1. Ca$_{2}$IrRhO$_{6}$ (C2/m, #12): vdW-DF-C09 (remark: doubtful: it includes the strain energy of another functional's geometry) formation energy -2.12 eV/atom
2. U$_{2}$PN$_{2}$ (P$\bar{3}$m1, #164), substitutional Sb on the P site, 1 of 6 replaced: r²SCAN (remark: doubtful: it includes the strain energy of another functional's geometry) substitution energy 1.63 eV
3. akimotoite (magnesium metasilicate) (R$\bar{3}$, #148), substitutional Be on the Si site, 1 of 14 replaced: HSE06 calculated widest gap near the Fermi level 5.798 eV, calculated gap between filled and empty levels 1.197 eV, net spin moment of the cell 2 μB, largest spin moment on one atom 0.525 μB [measured: undoped MgSiO3 (enstatite, Pbca): band gap = 8.8 eV (300 K, normal-incidence specular reflectance)]
4. FeNi$_{3}$B$_{2}$ (C2, #5), neutral antisite Fe on the Ni sublattice (next to 4 B, 1 Fe and 10 Ni), pure-element reservoirs, 36-atom supercell: r²SCAN (remark: doubtful: it includes the strain energy of another functional's geometry) formation energy 0.41 eV
5. thoreaulite (Ta$_{2}$SnO$_{6}$), substitutional Cr on the Ta site, 1 of 8 replaced: PBEsol+U net spin moment of the cell 1.015 μB, largest spin moment on one atom 2.014 μB
6. Ta$_{3}$CuAu$_{2}$Zn$_{6}$ (Cmmm, #65): GGA-PBEsol bulk modulus 157 GPa
7. gamma-palladium(II) chloride, free-standing 2D crystal, number of layers: 1: rVV10 hole mass (harmonic mean over directions) 1.422 m_e
8. Sc$_{6}$As$_{2}$S(110) (C2/m, #12), 7.0 Å thin film: r²SCAN density of states within about 0.2 eV of the Fermi level 1.355 states/eV per atom
9. TaNb3Co8 (P3m1), neutral Co vacancy (site 2 of 4), 36-atom cell: MS-PBEl density of states within about 0.4 eV of the Fermi level 1.198 states/eV per atom, spin polarisation near the Fermi level -0.34 %, net spin moment of the cell 31.75 μB, largest spin moment on one atom 1.592 μB
10. MgScNi (Cmcm), (001) surface, 7.5 Å film: HSEsol (remark: doubtful: it includes the strain energy of another functional's geometry) surface energy 1.41 J/m2
11. TiV$_{6}$Mo$_{5}$ (Cmmm, #65): r²SCAN density of states within about 0.4 eV of the Fermi level 1.069 states/eV per atom
12. VTaO4 (P21/c), (010) surface, 9.4 Å film: GGA-PBEsol magnetic moment 0.33 μB/atom
13. TiBrI$_{2}$ (Amm2, #38): LDA (remark: doubtful) calculated widest gap near the Fermi level 0.296 eV
14. MnRu$_{5}$ (Amm2, #38): MS-PBEl density of states within about 0.4 eV of the Fermi level 0.865 states/eV per atom
15. Mg$_{2}$CdZn$_{4}$O$_{7}$ (R3m, #160), neutral Zn-site vacancy (site 1 of 4), supercell of 42 atoms: r²SCAN mean outward shift of the defect site's first shell of neighbours 0.257 Å, largest shift of a host atom 0.334 Å
16. Ca$_{2}$MgAu (P4/mmm, #123), neutral Ca-site vacancy, supercell of 32 atoms: LDA density of states within about 0.4 eV of the Fermi level 0.717 states/eV per atom
17. TaS2 (P42/mnm): MS2 density of states within about 0.4 eV of the Fermi level 0.483 states/eV per atom
18. hexagonal gadolinium indate, substitutional Pb on the In site, 1 of 6 replaced: M06-SX (remark: doubtful) largest spin moment on one atom 6.890 μB
19. roterbärite (CuPdBiSe$_{3}$), (010) facet, 11.9 Å thin film: HISS ionization potential 5.90 eV
20. Mg2NiO3 (P-3m1), (11-20) surface, 4.5 Å film: r2SCAN+rVV10 electron affinity 3.01 eV
21. BaSbAs(11$\bar{2}$0) (P3m1, #156), 7.2 Å thin film: r²SCAN surface energy 0.33 J/m2
22. NbAuAl(11$\bar{2}$0) (P6$_{3}$/mmc, #194), 4.4 Å thin film: MACE-MPA-0 (machine-learned potential) surface energy 1.33 J/m2
23. Hf$_{3}$ZrFe$_{4}$ (P4/mmm, #123): PBEsol+DMFT largest lasting moment of a d shell in the paramagnet 0.229 μB, largest instantaneous moment of a d shell 1.672 μB, mass enhancement of the quasiparticles 1.414
24. ScMoO$_{2}$ (R$\bar{3}$m, #166): GAM (remark: doubtful: it includes the strain energy of another functional's geometry) formation energy -1.60 eV/atom
25. Ni$_{3}$Fe(0001) (P6$_{3}$/mmc, #194), 8.0 Å thin film: GGA-PBEsol surface energy 2.37 J/m2
26. Ag$_{3}$Au$_{5}$Ga$_{6}$ (Amm2, #38): GGA-PBEsol calculated band gap 0.00 eV
27. Fe$_{2}$Ge, (110)-oriented film, thickness ~11 Å, Co replacing the outermost Fe atoms: LDA magnetic moment 1.22 μB/atom
28. Pd$_{3}$AuP$_{8}$ (R$\bar{3}$, #148), neutral antisite Au on the Pd sublattice, pure-element reservoirs, 24-atom supercell: GGA-PBEsol formation energy 1.50 eV
29. Be$_{8}$PO$_{7}$ (Cm, #8), distant pair: r²SCAN (remark: doubtful) lattice constant b 11.08 Å
30. Mg$_{5}$ZnO$_{6}$ (P4/mmm, #123), substitutional In on the Zn site, 1 of 4 replaced: r²SCAN calculated widest gap near the Fermi level 2.954 eV, calculated gap between filled and empty levels 0.000 eV
31. Cd2HgTe3 (Pmn21), (010) surface, 13.8 Å film: Stillinger-Weber (force field) surface energy 0.42 J/m2
32. K$_{2}$SrCd$_{2}$O$_{4}$(010) (C2/m, #12), 3.7 Å thin film: GGA-PBEsol calculated smallest direct gap 1.627 eV